Calculated properties

Within MACE-MPA-0 (machine-learned potential), Nb2V3W3 in Cmmm is found to have a Voigt–Reuss–Hill shear modulus of 73.28 GPa, a VRH-averaged elastic modulus E of 199.8 GPa, a highest Gamma-point phonon wavenumber of the calculated cell of 271.6 cm⁻¹, a mixing energy relative to V₅W₃ and Nb₅W₃ in the Cmmm structure of 31.34 meV per atom, a Poisson's ratio (Voigt–Reuss–Hill average) of 0.363 and a polycrystalline P-wave velocity of 5.395 km s⁻¹.

The (100) surface of Zr2RuGe2 in P4/mbm (16.1 Å film) was studied in r2SCAN, where its work function equals 3.98 eV.

Ge substituting for P in In2Al2PAs3 in P-4m2 (1 in 4) was studied in r2SCAN+D3(BJ)-ATM (remark: doubtful), where its total magnetic moment per cell equals 0.333 Bohr magnetons and its largest atomic spin magnetic moment equals 0.083 Bohr magnetons.

A substitutional carbon impurity at the nitrogen site (CN) (site 2 of 5) in Ga₃In₃N₅As in P3m1 (site fraction 1/20) was studied in SOGGA, where its substitution energy equals 2.29 eV.

Within LDA, GaAl5As3Sb3 in P3m1 is found to have a calculated energy gap between occupied and unoccupied states of 0.000 eV.

The (110) surface of WCr4 in I4/m (4.6 Å film) was studied in PBEsol+DMFT, where its largest lasting magnetic moment of any d shell in the paramagnetic regime equals 0.714 Bohr magnetons, its maximum instantaneous local moment of a d shell equals 2.213 Bohr magnetons and its mass enhancement m*/m equals 1.503.

Within PBEsol, a neutral Ir-on-Ge antisite in CaIr2SiGe in P4/nmm (30-atom cell) is found to have a DOS near EF (about ±0.4 eV) of 0.417 states/eV per atom.

Within r2SCAN, a substitutional arsenic impurity at the sulfur site (AsS) (next to 2 Ac, 1 La and 3 Rb) in LaAcRb₂S₄ in P2/m (site fraction 1/16) is found to have a total magnetic moment per cell of 1 Bohr magnetons.

Within r2SCAN+rVV10+SOC, neutral gold on the palladium site (AuPd) in Ag₄AuPd in C2/m (vs. pure elements, 36 atoms/cell) (remark: doubtful: it includes the strain energy of another functional's geometry) is found to have an E_form of 0.14 eV.

A neutral palladium vacancy (VPd) in CuPd₆Pt in Fm3̄m (vs. pure elements, 32 atoms/cell) was studied in LDA (remark: doubtful: it includes the strain energy of another functional's geometry), where its E_form equals 1.98 eV.

The (110) surface of AlNi₂Mo in P4/mmm (5.7 Å thick film) was studied in r2SCAN, where its surface energy equals 2.35 J/m².

Within r2SCAN, Zr4TaNbSi4 in P4/m is found to have a DOS near EF (about ±0.4 eV) of 0.444 states/eV per atom, a Voigt–Reuss–Hill shear modulus of 113.3 GPa, a VRH-averaged elastic modulus E of 275.6 GPa, a mixing energy relative to Zr₂TaSi₂ and Zr₂NbSi₂ in the P4/mbm structure of -0.027 meV per atom, a Poisson's ratio (Voigt–Reuss–Hill average) of 0.216 and a polycrystalline P-wave velocity of 6.661 km s⁻¹.